Computed values

Ba3Zr2O7 [#139] by HSE06 => atomic volume 16 Å3/atom
CrRe2Ir2 [#194] by r2SCAN => atomic volume 14 Å3/atom
K2Cu3ScO6 [#166] by r2SCAN => atomic volume 16 Å3/atom
Y3Pt4Si4 [Immm] by r2SCAN => atomic volume 19 Å3/atom
Fe(O2)F6 [P-1] by r2SCAN+rVV10 => atomic volume 12 Å3/atom
BPN2F2 [P21] by optB86b-vdW => atomic volume 11 Å3/atom
TaNiSi [#62] by r2SCAN => atomic volume 13 Å3/atom
ZnHfN2 [#122] by r2SCAN => atomic volume 13 Å3/atom
Mo4CoB3 [#140] by PBE => atomic volume 11 Å3/atom
RbMnFeS3 [#12] by r2SCAN => atomic volume 25 Å3/atom
NaYCu2O4 [#123] by r2SCAN => atomic volume 12 Å3/atom
Ra2AgO4 [I4/mmm] by r2SCAN => atomic volume 17 Å3/atom